Computed values

Formula	Symmetry	Case	experimental value	Method	Remark	Result
ordered SnTe₀.₇₅Se₀.₂₅	No. 221	-	-	PET-MAD-S 1.6 (machine-learned potential)	-	K0 40 GPa
Ca₃GeO	No. 74	substitutional Sb impurity at the Ge site (SbGe), site fraction 1/6	-	r2SCAN	-	a-axis lattice constant 6.663 Å; b lattice parameter 9.444 Å; unit-cell edge length c 6.676 Å; doped-site bond distance d_avg, averaged over the 12 nearest neighbours 3.391 Å; relative change in volume per atom 0.713 %
(100)-oriented α-cristobalite GeO₂ surface	-	5.0-Å-thick slab	-	HSE06@PBE	-	ionisation energy 9.79 eV
GeSi₂N₄	No. 160	neutral Ge antisite on the Si site (GeSi) (6-fold site), 28-atom supercell, referenced to the pure elements	-	PBE	doubtful: it includes the strain energy of another functional's geometry	formation energy E_f 2.79 eV
MgZnBr4	C2/m	-	-	LDA	-	calculated Eg^dir 3.170 eV
ScTaGa₂As₂	No. 22	-	-	PBEsol	-	formation enthalpy -0.48 eV atom⁻¹
Mg2TiSiO6	R3	Nb substituting for Ti, 1 in 4	-	PET-OMat-S (machine-learned potential)	-	substitution energy 2.22 eV
In3Ga2P2As3	R3m	Si substituting for As (site 3 of 3), 16.7% Si	-	r2SCAN	-	a-axis lattice constant 4.109 Å; unit-cell edge length c 51.27 Å; doped-site bond distance d_avg, averaged over the 4 nearest neighbours 2.527 Å
ordered Sn₀.₂₅Si₀.₇₅O₂	No. 5	-	-	SevenNet-0 (machine-learned potential)	-	mean atomic volume 16.5 Å3/atom
(112̄0)-oriented CsICl₂ surface	No. 166	6.0-Å-thick slab	-	LDA	-	ionisation energy 6.19 eV
Sb₂Te₃	No. 166	sheet, 2-layer	-	PBEsol+D3(BJ)	-	calculated Eg^dir 0.435 eV
(112̄0)-oriented γ-MoC surface	No. 187	4.3-Å-thick slab	MoC (phase not stated): work function 3.8 eV	r2SCAN	-	work function 4.25 eV